Q: What does r²SCAN give for Sc2Pt3In (P-3m1)?
A: The real part of the relative permittivity at 633 nm is -7.6 and the imaginary permittivity ε″ at 633 nm is 6.4.

Task: estimate the r²SCAN+rVV10 result for C4H4CuN2O4Re (#14).
Answer: E above hull 218 meV per atom, cohesive energy of the solid 5.11 eV atom⁻¹, volumetric mass density 3.54 g/cm3 and formation enthalpy with spin-orbit coupling -0.528 eV atom⁻¹

Q: What does r²SCAN+rVV10 give for Rb2Sc2ZrTe6 (#12)?
A: The formation energy is -1.4 eV atom⁻¹.

Q: What does r²SCAN+rVV10 give for C14H18Cl2N6O6Pd (#2)?
A: The 45 component of the elastic stiffness tensor in Voigt notation is -2.2 GPa, the 46 component of the elastic stiffness tensor in Voigt notation is -0.3 GPa and the 56 component of the elastic stiffness tensor in Voigt notation is 2.0 GPa.

Task: estimate the r²SCAN result for NiPt (#6).
Answer: net spin moment μ_S from a spin-orbit calculation 1.19 μB per formula unit

Task: estimate the r²SCAN result for K2RhTe3O12 (#166).
Answer: tellurium electric field gradient (V_zz) -19.9 ×10²¹ V/m² and EFG asymmetry parameter η at the Te site 0.10

Task: estimate the r²SCAN result for Cs3BiV2O8 (#164).
Answer: bismuth electric field gradient (V_zz) 4.79 ×10²¹ V/m², EFG asymmetry parameter η at the Bi site 0.00, Bi NQCC (absolute value) 48.9 MHz, maximum bismuth nuclear quadrupole resonance (NQR) frequency 8.14 MHz, vanadium electric field gradient (V_zz) -1.20 ×10²¹ V/m² and EFG asymmetry parameter η at the V site 0.00

Q: What does r²SCAN give for Zr2NbRh5 (Pbam)?
A: The distance between the nearest niobium and rhodium atoms is 2.60 Å and the distance between the nearest zirconium and rhodium atoms is 2.71 Å.